Computed values

When the (010) orthorhombic Ti₂VSi₂Ge surface in Cmmm (t_film = 12.8 Å) is calculated with r2SCAN+rVV10, the electronic DOS in a window of about ±0.2 eV centered on the Fermi energy is 0.573 states/eV per atom. We ran BEEF-vdW on cubic ZrRuFeSn in F-43m and found that its electronic DOS in a window of about ±0.2 eV centered on the Fermi energy is 0.167 states/eV per atom and its Fermi-surface average of vF is 1.948 10⁵ m/s.